Computed values

perovskite CaTiO3 with 2 Bi substituting for Ca and 1 Ca vacancy per 8 formula units, lowest in energy of the configurations tested, no applied stress, space group Pm, referred to pseudocubic axes a ≤ b ≤ c
functional: PBEsol on r2SCAN+rVV10 geometries
remark: not checked against measurements
mean Born effective charge of Bi along a: 4.52 e
mean Born effective charge of Bi along b: 4.43 e
mean Born effective charge of Bi along c: 5.38 e
mean Born effective charge of Ca along a: 2.53 e
mean Born effective charge of Ca along b: 2.55 e
mean Born effective charge of Ca along c: 2.52 e